When NbVMn in Imma is calculated with r²SCAN (remark: doubtful: it includes the strain energy of another functional's geometry), the E_f is -0.09 eV per atom.
When AlNbO2Se2 in Cmmm is calculated with PW91 (remark: doubtful: it includes the strain energy of another functional's geometry), the E_f is -1.45 eV per atom.
We ran GGA-PBE on IrCuAl2 in P4/mmm, No. 123 and found that its E_f is -0.58 eV per atom.
We ran PBE+U on Pb3CoIrO6 in R-3c, No. 167 and found that its E_f is -1.24 eV per atom.
We ran MACE-MPA-0 (machine-learned potential) on Fe3Ni3AsP2 in Pm, No. 6 and found that its E_f is -0.39 eV per atom.
We ran GGA-PBEsol on AlTaO4 in P2/c, No. 13 and found that its E_f is -2.99 eV per atom.
We ran GGA-PBE on WAs2 in C2/m, No. 12 and found that its E_f is -0.06 eV per atom.
When cubic LaTiO3 is calculated with DFT-LDA, the E_f is -3.56 eV per atom.
When ordered PbS0.875Se0.125 in Fmm2, No. 42 is calculated with rev-vdW-DF2, the E_f is -0.61 eV per atom.
We ran GGA-PBEsol on Pt9Al2Ge in P-3m1 and found that its E_f is -0.58 eV per atom.
We ran GGA-PBE on LiSbO2 in P4mm, No. 99 (remark: doubtful: it includes the strain energy of another functional's geometry) and found that its E_f is -1.45 eV per atom.
We ran PBE+D3(BJ) on Zn2SSe in R3m and found that its E_f is -0.75 eV per atom.
When B8N7P in Pm, No. 6 is calculated with GGA-PBE (remark: doubtful: it includes the strain energy of another functional's geometry), the E_f is -1.04 eV per atom.
We ran rVV10 on beta-Ti3Au in Pm-3n, No. 223 and found that its E_f is -0.32 eV per atom.
When La2Ti3AuSi4 in P-4m2 is calculated with SevenNet-0 (machine-learned potential), the E_f is -0.74 eV per atom.
When FeBiO3 in Pm-3m is calculated with GGA-PBEsol, the E_f is -1.15 eV per atom.
We ran GGA-PBEsol on CoPdNiSi6 in Imm2, No. 44 and found that its E_f is -0.46 eV per atom.
When Mn2Fe5CoB4 in Pm, No. 6 is calculated with DFT-LDA, the E_f is -0.42 eV per atom.
When ordered Cd0.5Hg0.5Cl0.75I1.25 in Pmm2, No. 25 is calculated with DFT-LDA (remark: doubtful: it includes the strain energy of another functional's geometry), the E_f is -0.83 eV per atom.
We ran r²SCAN on ZrMo3N4 in P-3m1, No. 164 and found that its E_f is -0.71 eV per atom.
We ran GGA-PBE on Lu2PdNiGe2 in Pmmn, No. 59 and found that its E_f is -0.88 eV per atom.
When TaSi4C3Ge2 in P3m1, No. 156 is calculated with rev-vdW-DF2, the E_f is 0.10 eV per atom.
When MoGe2C3 in P63mc, No. 186 is calculated with GGA-PBEsol, the E_f is 0.52 eV per atom.
We ran r²SCAN on Heusler AuAgZn2 (remark: doubtful: it includes the strain energy of another functional's geometry) and found that its E_f is -0.15 eV per atom.
We ran r²SCAN on Ba2FeNbO6 in P4/mmm, No. 123 (spins ferromagnetic) (remark: doubtful: it includes the strain energy of another functional's geometry) and found that its E_f is -2.79 eV per atom.
We ran PBE+D4 on InGaSeTe in R3m and found that its E_f is -0.35 eV per atom.
When SnHgSeTe in P4/mmm, No. 123 is calculated with PET-OMAD-S (machine-learned potential), the E_f is -0.20 eV per atom.
We ran PBE+D3(BJ) on Ga2Al4As3Sb3 in Cm, No. 8 (remark: doubtful: it includes the strain energy of another functional's geometry) and found that its E_f is -0.23 eV per atom.
When Sr2CdTeO6 in C2/m, No. 12 is calculated with GGA-PBEsol, the E_f is -2.05 eV per atom.
When Na2H2OS in Pm is calculated with SevenNet-l3i5 (machine-learned potential) (remark: doubtful: it relaxed to a cell whose proportions differ from the given one's by over 8%), the E_f is -0.96 eV per atom.
When La2Ag4CaCd in P4/mmm is calculated with GGA-PBE, the E_f is -0.28 eV per atom.
We ran r²SCAN on wolframite-type ScTaO4 in P2/c and found that its E_f is -3.49 eV per atom.